amorphous InGaZnO$_4$, O atom (bonded to 2 Ga and 1 Zn; 3.03 Å from the defect) at an O vacancy holding one H (charge +1; as H on metal; the missing O was bonded to 1 Ga and 3 Zn; nearest metals Zn at 1.8 Å, Zn at 1.9 Å, Zn at 2.6 Å, Ga at 3.0 Å and In at 3.4 Å) by r2SCAN (remark: such values missed their lab check; a learned potential made the glass; the sign means little, as η is near 1) → ¹⁷O QCC (C_Q) 4.47 MHz, EFG asymmetry parameter η 0.97